Calculated properties

Calculations on a Zr–Zn defect pair (Zr_Ga–Zn_Ga) in beta-gallium oxide (C2/m) (charge +1, spin 1/2, on the Ga site with 4 O at a mean 1.84 Å and the Ga site with 6 O at a mean 2.00 Å, about C1 symmetry, nucleus: Ga with 4 O at 1.83 to 1.87 Å, 3.19 Å from the atom with the most spin) with PBEsol on HSE06 geometries yield a ⁶⁹Ga quadrupole coupling constant of 18.7 MHz and a net spin within the atom's Voronoi cell of -0.002 electrons.

With DD-PBE0 on HSE06 geometries, we obtain for a Mn–In defect pair (Mn_Ga–In_Ga) in hexagonal gallium nitride (charge -1, spin 5/2, about Cs symmetry, nucleus: Ga with 4 N at 1.90 to 1.96 Å, 3.16 Å from the atom with the most spin, mean of 2 alike) a ⁶⁹Ga quadrupole coupling constant of -12.6 MHz and a net spin within the atom's Voronoi cell of 0.011 electrons.